Formula  Space group  System  Method  Remark  Result
MoP (molybdenum phosphide)  No. 187  freestanding 1.13 nm thick membrane with (11-20) surface orientation, made, 7 atomic layers, with 5.6 Cl atoms/nm² adsorbed in an ordered layer on the top face, 300 K, current along [0001], by projection on atomic spheres  r²SCAN  magnetic here, unlike the bulk, perhaps spuriously; functionals differ widely on its moments; the adsorbed atoms are so close that they probably repel and overlap  layer-resolved ballistic conductance fraction (layer 6 from the top, mixed Mo–P plane) 13.2 %; layer-resolved ballistic conductance fraction (layer 7 from the top, mixed Mo–P plane) 18.3 %
OsSi (osmium monosilicide)  No. 221  freestanding 1.78 nm thick membrane with (111) surface orientation, made, 21 atomic layers, both faces Si-terminated, 300 K, current along [10-1], by projection on atomic spheres  r²SCAN  -  layer-resolved ballistic conductance fraction (layer 1 from the top, Si plane) 2.1 %; layer-resolved ballistic conductance fraction (layer 2 from the top, Os plane) 12.3 %; layer-resolved ballistic conductance fraction (layer 3 from the top, Si plane) 2.0 %; layer-resolved ballistic conductance fraction (layer 4 from the top, Os plane) 7.9 %; layer-resolved ballistic conductance fraction (layer 5 from the top, Si plane) 1.6 %; layer-resolved ballistic conductance fraction (layer 6 from the top, Os plane) 6.4 %